{"formula": "Nb4O5", "sg": "P42/nmc, No. 137", "case": "-1.6% (110) biaxial strain", "xc": "PET-OMat-S (machine-learned potential)", "energy relative to the unstrained structure [meV atom⁻¹]": 6.985, "average in-plane stress (tensile positive) [GPa]": -5.534}
{"formula": "MgZnS2", "sg": "P-4m2, No. 115", "case": "+0.75% (001) biaxial strain", "xc": "DFT-LDA", "energy relative to the unstrained structure [meV atom⁻¹]": 0.488, "average in-plane stress (tensile positive) [GPa]": 0.548}